First-principles data

tetragonal NiCoRu [I4mm] / HSE06 (remark: doubtful: it includes the strain energy of another functional's geometry) / formation energy per atom: 0.05 eV per atom
tetragonal AgPtY2(110) [P4/mmm], 5.0 Å thin film / HSE06 (remark: doubtful: it includes the strain energy of another functional's geometry) / specific surface energy: 0.97 J/m2
orthorhombic GaNiLa2Si2(100) [Imm2], 4.1 Å thin film / r2SCAN / electronic density of states near the Fermi level (within about 0.2 eV): 0.755 states/eV per atom
EuGa2Al2 [I4/mmm] / HSE06 / computed energy band gap: 0.00 eV
tetragonal Cu2Sr2OSeF2 [P4mm] / r2SCAN (remark: doubtful) / direction-averaged hole mass mh (harmonic mean): 1.099 mₑ
orthorhombic Sn3SiO8 [Immm] / r2SCAN / lattice parameter a: 6.138 angstrom / lattice constant b: 6.540 angstrom / c: 6.557 angstrom
trigonal Sn2InAg5Au4 [P3m1] / HSE06 / electronic density of states near the Fermi level (within about 0.4 eV): 0.269 states/eV per atom
ZrIrCu [Cmcm], (100) surface, 6.3 Å film / r2SCAN+SOC (remark: doubtful: it includes the strain energy of another functional's geometry) / specific surface energy: 2.15 J/m2
ScZr8, (001) film, about 9 Å thick, with Hf for the outermost Sc / PBEsol / work function: 4.00 eV
PdPt3Se8, two-dimensional (2D) nanosheet / LDA / ionization energy: 5.86 eV
orthorhombic InHg2CsTe4 [I222], neutral interstitial Hg (Hg_i), pure-element reservoirs, 32-atom supercell / HSE06 (remark: doubtful: it includes the strain energy of another functional's geometry) / formation energy: 0.07 eV
orthorhombic MnZrGe(010) [Pnma], 7.4 Å thin film / SCAN+rVV10 (remark: doubtful) / work function: 4.21 eV
Cu2Au8Mn, thin (110)-oriented layer, ≈8-Å-thick layer with the outermost Au substituted by Pd, indices in the ordered crystal's lattice basis / r2SCAN / work function: 4.67 eV
tetragonal GaZn2Ca3 [P4/mmm] / PBEsol / bulk modulus B: 39 GPa
tetragonal Al6Ni3Co2Rh [P4/mmm], neutral vacant Co site (Va_Co), pure-element reservoirs, 48-atom supercell / r2SCAN+rVV10 (remark: doubtful: it includes the strain energy of another functional's geometry) / formation energy: 1.34 eV
tetragonal Mo2Nb(110) [I4/mmm], 6.7 Å thin film / BLYP (remark: doubtful: it includes the strain energy of another functional's geometry) / specific surface energy: 2.21 J/m2
hexagonal WSi2 [P6222], Ce atom occupying a W lattice site (Ce_W), substituted fraction x = 1/9 / PBEsol / lattice parameter a: 4.693 angstrom / c: 6.594 angstrom / mean dopant-site bond length (CN = 10): 2.736 angstrom / per-atom volume change ΔV/V0: 4.697 %
orthorhombic GaCu4Y [Cmmm], neutral vacant Y site (Va_Y), pure-element reservoirs, 36-atom supercell / PET-OMAD-S (machine-learned potential) / formation energy: 3.50 eV
trigonal BiRu2Ba3O9 [P-3m1] / mBEEF / electronic density of states near the Fermi level (within about 0.4 eV): 0.577 states/eV per atom
orthorhombic Bi2In2S2SeTe3 [Imm2] / r2SCAN / volumetric mass density: 6.671 g/cm3 / mean nearest-neighbour distance: 2.904 angstrom / lattice parameter a: 4.308 angstrom / lattice constant b: 5.876 angstrom / c: 23.08 angstrom / average distance between In and its 6 nearest neighbours: 3.009 angstrom
tetragonal GaSrSi [I41md], Na atom occupying a Sr lattice site (Na_Sr), substituted fraction x = 1/10 / HSE06 / electronic density of states near the Fermi level (within about 0.4 eV): 0.344 states/eV per atom
Ga8TeSe5S2 [P1], Br substituting for S (site 1 of 2), 1 in 4 / mBEEF / computed largest energy gap near the Fermi level: 0.566 eV / computed HOMO-LUMO gap: 0.000 eV
tetragonal Ag5Pd4 [I4/mmm], Mg atom occupying an Ag lattice site (Mg_Ag) (next to 6 Ag and 6 Pd), substituted fraction x = 1/15 / PBEsol (remark: doubtful) / substitution energy E_sub: -1.53 eV
monoclinic VZrTe4 [P2/m], two-dimensional (2D) nanosheet, number of layers: 2 / r2SCAN+rVV10 / max. atomic spin moment ms: 1.816 Bohr magnetons